DFT results

formula, symmetry, functional, formation enthalpy [eV per atom]
AuTiSi2, P4/mmm, DFT-PBEsol, -0.34